Al₂Au₅Ca₂ [P4/mmm, tetragonal], (100) biaxial strain, ε = -0.5%
functional: r2SCAN meta-GGA
c-axis lattice parameter: 8.583 Å
D_calc: 10.21 g/cm³
average nearest-neighbour interatomic distance: 2.709 Å
minimum distance from Au to its nearest neighbors: 2.516 Å
largest Au–ligand distance in the first coordination shell: 3.257 Å
strain perpendicular to the (100) plane: 0.526 %

Ga₂In₃As₅ [P4/mmm, tetragonal], lattice fixed to that of In₃Ga₂Sb₅
functional: SCAN+rVV10
remark: doubtful
mean density of states in a window of roughly ±0.2 eV centred on EF: 0.368 states/eV per atom

CdCa₂O₃ [P3̄m1, trigonal]
functional: RPA@r²SCAN
remark: doubtful: it includes the strain energy of another functional's geometry
formation energy per atom: -2.59 eV atom⁻¹

V4Pd [Fmmm]
functional: GGA-PBEsol
remark: without LO-TO splitting
highest optical phonon frequency at Γ: 270 cm⁻¹

NbTi₂Te₄ [C2/m, monoclinic], (001) biaxial strain, ε = +2.25%
functional: PET-OMat-S (machine-learned potential)
cell volume per atom: 25.3 A^3/atom

Ba2SrUO6 [Fm-3m]
functional: GGA-PBEsol
formation energy per atom: -3.06 eV atom⁻¹
expt.: Ba2SrUO6 (perovskite type): formation enthalpy -3257.3 kJ/mol (298.15 K, solution calorimetry)

C₁₇H₁₀N₅O₈S₄ [P1̄, triclinic]
functional: optB88-vdW
calculated min. direct gap: 0.778 eV

LiNCO [R3̄, rhombohedral]
functional: HSE06 hybrid DFT
calculated min. direct gap: 6.574 eV

Sn₄CuLiZrHf [Pmm2, orthorhombic]
functional: DFT-LDA
remark: doubtful: it includes the strain energy of another functional's geometry
formation energy per atom: -0.35 eV atom⁻¹

MgGeSi₂N₄ [I4̄, tetragonal]
functional: PET-OMat-S (machine-learned potential)
softest optical mode frequency at q = 0 (negative if unstable): 96.04 cm⁻¹

Al₂TiO₅ (aluminum titanate) [Pnnm, orthorhombic], (010) biaxial strain, ε = +1%
functional: GGA-PBEsol
strain energy per atom: 1.809 meV/atom
half-trace of the in-plane stress tensor (compression negative): 2.674 GPa

Si₃GeC₆ [Cm, monoclinic], +2.4% [100] uniaxial strain
functional: GGA-PBEsol
cell volume per atom: 10.0 A^3/atom